Calculations on K2Li2MoO4 (C2/m) with GGA-PBEsol yield a V/N of 12.9 Å³/atom. With r²SCAN, we obtain for ScHfN (P-6m2) (at 7.5 GPa) a relative volume change of -4.836 %.